First-principles data

Formula, System, Functional, Remark, Charge state at the electrode's Fermi level [e], Number of Bader electrons that the electrode gains from the defect, Bader charge of the O atom [e], "Length of the O atom's shortest bond, to Hf [Å]"
interstitial O in a stack of amorphous HfO2 between TiN(001) electrodes, "6.3 Å from the electrode's outer plane at interface 1, in the amorphous HfO2, 8.6×10¹³ per cm²", r²SCAN, one site in one model, -2, -0.86, -1.32, 1.99